{"formula": "Ir1 Ti4 Zr1", "sg": "C2/m", "case": "biaxially strained by +2.25% in the (001) plane, cell otherwise fixed", "xc": "DFT-PBEsol", "density of states N(E) averaged over approximately EF ± 0.2 eV [states/eV per atom]": 1.206, "strain energy [meV/atom]": 14.44, "⟨σ∥⟩ (tension positive) [GPa]": 6.488}
{"formula": "Al2 Cu1 Ni2 Pt1", "sg": "Amm2", "case": "uniaxial strain ε = -1.6% along [001]", "xc": "SCAN+rVV10", "density of states N(E) averaged over approximately EF ± 0.2 eV [states/eV per atom]": 0.395}
{"formula": "As1 La2", "sg": "I4/mmm", "xc": "DFT-r2SCAN", "density of states N(E) averaged over approximately EF ± 0.2 eV [states/eV per atom]": 1.187}
{"formula": "Al4 Ba2 Cu1 Pt1", "sg": "Amm2", "xc": "DFT-r2SCAN", "density of states N(E) averaged over approximately EF ± 0.2 eV [states/eV per atom]": 0.499, "Hill shear modulus [GPa]": 31.59, "VRH Young's modulus [GPa]": 79.37, "ν (Hill average)": 0.256, "polycrystalline longitudinal sound velocity [km/s]": 4.177, "transverse wave speed cT in a polycrystalline solid [km/s]": 2.391}
{"formula": "Ge6 Mo1 V2", "sg": "C222", "xc": "WC", "density of states N(E) averaged over approximately EF ± 0.2 eV [states/eV per atom]": 0.529}
{"formula": "Cu1 Pd1 Sc2", "sg": "Fm-3m", "xc": "DFT-HSE06", "density of states N(E) averaged over approximately EF ± 0.2 eV [states/eV per atom]": 0.558, "mean carrier speed at the Fermi energy [10⁵ m/s]": 6.519, "Hill shear modulus [GPa]": 39.42, "VRH Young's modulus [GPa]": 104.9, "elastic stiffness constant C11 [GPa]": 152.5, "elastic stiffness constant C12 [GPa]": 78.60}
{"formula": "Al3 Nb4", "sg": "I4/mmm", "case": "-1.5% isotropic strain within the (001) plane", "xc": "DFT-r2SCAN", "density of states N(E) averaged over approximately EF ± 0.2 eV [states/eV per atom]": 0.833, "strain energy [meV/atom]": 6.837, "⟨σ∥⟩ (tension positive) [GPa]": -4.016}
{"formula": "Co2 Fe1 Ni2 Pt1", "sg": "P4mm", "xc": "DFT-r2SCAN", "density of states N(E) averaged over approximately EF ± 0.2 eV [states/eV per atom]": 0.836, "spin polarization near the Fermi level [%]": -66.38, "largest local magnetic moment (spin contribution) [μ_B]": 3.031}
{"formula": "Fe1 Ga5 Y3", "sg": "P-62m", "xc": "DFT-HSE06", "density of states N(E) averaged over approximately EF ± 0.2 eV [states/eV per atom]": 0.324, "spin polarization near the Fermi level [%]": 6.77, "largest local magnetic moment (spin contribution) [μ_B]": 3.197}
{"formula": "ordered TiIn0.5Al0.5", "sg": "P4/mmm", "xc": "DFT (LDA)", "density of states N(E) averaged over approximately EF ± 0.2 eV [states/eV per atom]": 0.863, "mean carrier speed at the Fermi energy [10⁵ m/s]": 3.029}
{"formula": "A15 niobium stannide", "case": "-1% isotropic strain within the (110) plane", "xc": "DFT-PBEsol", "remark": "doubtful: the cells may differ in a second way, such as a distortion that only some of them made, so their differences needn't come from the stated change", "density of states N(E) averaged over approximately EF ± 0.2 eV [states/eV per atom]": 1.341}
{"formula": "Au1 Co2 Cu2 In1", "sg": "P3m1", "case": "P = 4 GPa", "xc": "r2SCAN-L", "density of states N(E) averaged over approximately EF ± 0.2 eV [states/eV per atom]": 0.729, "spin polarization near the Fermi level [%]": -51.74, "largest local magnetic moment (spin contribution) [μ_B]": 1.233}
{"formula": "WRuCo4", "sg": "F-43m", "xc": "DFT-r2SCAN", "density of states N(E) averaged over approximately EF ± 0.2 eV [states/eV per atom]": 0.838, "spin polarization near the Fermi level [%]": -59.00, "largest local magnetic moment (spin contribution) [μ_B]": 1.864}
{"formula": "Re1 Se3 Te1 V1", "sg": "Pm", "case": "biaxially strained by -3% in the (001) plane, cell otherwise fixed", "xc": "rev-vdW-DF2", "density of states N(E) averaged over approximately EF ± 0.2 eV [states/eV per atom]": 0.404, "strain energy [meV/atom]": 25.91, "⟨σ∥⟩ (tension positive) [GPa]": -6.798}
{"formula": "B2 RhIn", "case": "uniaxial strain ε = +1.5% along [111]", "xc": "MS-B86bl", "density of states N(E) averaged over approximately EF ± 0.2 eV [states/eV per atom]": 0.606, "mean carrier speed at the Fermi energy [10⁵ m/s]": 3.699, "strain energy [meV/atom]": 2.046, "σ_uniaxial (tensile > 0) [GPa]": 2.867}
{"formula": "Co5 P2 Y2", "sg": "P4/mmm", "case": "+1.5% isotropic strain within the (001) plane", "xc": "optB86b-vdW", "density of states N(E) averaged over approximately EF ± 0.2 eV [states/eV per atom]": 0.637, "spin polarization near the Fermi level [%]": -29.87, "largest local magnetic moment (spin contribution) [μ_B]": 0.439}